I4/m Ti5Te4(100) on Pca21 HfO2(110) / r2SCAN+rVV10 / shortest distance across 1.97 Å / interface dipole 1.42 eV
germanium(111)–Ti₂AlN interface / DFT-r2SCAN / interface energy -0.71 J/m²
In₀.₆₈₇₅Al₀.₃₁₂₅As₀.₇₅Sb₀.₂₅–indium arsenide heterointerface, coherently strained to (001)-oriented InAs / HSE06 with spin–orbit coupling / electron barrier from the first layer into the second -0.453 eV / hole barrier from the first layer into the second 0.113 eV / calculated first layer's gap 0.640 eV / calculated second layer's gap 0.300 eV
AlGaAs₂(001)–PdPb₂ interface / r2SCAN with HSE06 band edges (remark: this method failed its lab check) / electron barrier 1.09 eV / hole barrier 0.65 eV
GaAs0.4375Sb0.5625/In0.625Ga0.375As on InP(110) / HSE06 with spin–orbit coupling / electron barrier from the first layer into the second -0.542 eV / hole barrier from the first layer into the second 0.400 eV / calculated first layer's gap 0.695 eV / calculated second layer's gap 0.553 eV
trigonal nickel ditelluride (0001) deposited on trigonal magnesium bromide (0001) / r2SCAN+rVV10 with HSE06 band edges (remark: this method failed a lab check: a barrier's change between two metals on one substrate) / electron barrier 2.08 eV / hole barrier 3.38 eV
tantalum nitride (10-11) (P-62m) on C15 HfMo₂(100) / r2SCAN+rVV10 / work of separation 4.22 J/m² / shortest distance across 2.03 Å / contact potential 0.38 eV
Te in place of As at the interface of Al(001) on GaAs(001), ending in As, 1.56×10¹⁴ per cm² / DFT-r2SCAN (remark: an idealized interface; this method failed its lab check on Si and Ge) / electron barrier 0.18 eV / hole barrier 0.78 eV